First-principles data

1. tetragonal InPS$_{4}$ (I-4), at 600 K: r²SCAN median free path (heat carriers) 19 nm, median speed (heat carriers) 2.0 km/s, median lifetime (heat carriers) 8.6 ps
2. Dy2S3 (Pnma), at 300 K: r²SCAN median free path (heat carriers) 26 nm, median speed (heat carriers) 2.3 km/s, median lifetime (heat carriers) 11 ps